Calculated properties

rVV10 gives TiSSe (P3m1, trigonal) a min. optical phonon freq. at Γ (imag. as negative) of 10.90 cm-1.
PET-MAD-S 1.6 (machine-learned potential) predicts that Ti2WNbC4 (P4mm) has a min. optical phonon freq. at Γ (imag. as negative) of 93.82 cm-1.
PET-MAD-S 1.6 (machine-learned potential) gives CsTlZrF$_6$ (P312, trigonal) a min. optical phonon freq. at Γ (imag. as negative) of -43.20 cm-1.
AM05 predicts that W$_3$Cr (Fm$\bar{3}$m, cubic) has a min. optical phonon freq. at Γ (imag. as negative) of 176.8 cm-1.
MACE-MPA-0 (machine-learned potential) gives CaRhAg (Imma, orthorhombic) a min. optical phonon freq. at Γ (imag. as negative) of 57.73 cm-1.
PET-OMAD-S (machine-learned potential) gives Cd$_3$Hg$_2$ZnS$_6$ (P3m1, trigonal) a min. optical phonon freq. at Γ (imag. as negative) of 18.49 cm-1.
DFT-PBEsol gives CeMg2Si2-type BaPd$_2$As$_2$ a min. optical phonon freq. at Γ (imag. as negative) of 81.00 cm-1, a basal-plane resistivity due to electron-phonon scattering at 300 K of 33.74 uOhm cm, a phonon-induced electrical resistivity in the c direction at 300 K of 68.63 uOhm cm, an electron-phonon coupling parameter of 0.711 and an average distance an electron travels between collisions at 300 K of 5.848 nm.
GAM gives fluorite-type chromium dioxide (Fm$\bar{3}$m, cubic) a min. optical phonon freq. at Γ (imag. as negative) of 319.9 cm-1.